DFT results

According to hybrid DFT (HSE06), triclinic Cu₂F₅ (#2) has a calculated band gap E_g of 0.61 eV. According to r2SCAN+rVV10, monoclinic Rb₂OsBr₄Cl₂ (#12) has an electric field gradient (EFG) V_zz at rubidium nuclei of -1.20 ×10²¹ V/m², a Rb quadrupolar asymmetry parameter η_Q of 0.80, a magnitude of e²qQ/h at the Rb site of 3.88 MHz, a highest zero-field quadrupole resonance frequency of the Rb nuclei of 2.14 MHz, an electric field gradient (EFG) V_zz at bromine nuclei of 39.7 ×10²¹ V/m² and a Br quadrupolar asymmetry parameter η_Q of 0.25. According to DFT (r2SCAN), tetragonal YCu₂Zn₂ (#139) has a bulk modulus B of 97 GPa. According to DFT (r2SCAN), orthorhombic CaYGaGe (#38) has a volume-normalized absorption cross section of a small nanosphere in water (400–700 nm) of 14 μm²/μm³ and a volume-normalized absorption cross section of a small nanosphere in water (700–1350 nm) of 5.7 μm²/μm³.